Calculated properties

| crystal | symmetry | system | functional | result |
|---|---|---|---|---|
| MoRu4Al3 | I4/mmm | (100) surface, 6.4 Å film | HSE06 hybrid DFT | calculated band gap 0.00 eV |
| rock salt niobium(IV) carbide | Fm-3m | chlorine-on-carbon substitution, 1 in 16 | r2SCAN meta-GGA | substitution energy 1.30 eV |
| AuLaS2 | C2/m | hafnium-on-lanthanum substitution, 1 in 9 | r²SCAN+D3(BJ) | substitution energy 2.42 eV |
| Hf3S2Se3Te | Cm | sheet, 1 layer | HSE06+D3 | cleavage energy 0.23 J/m² |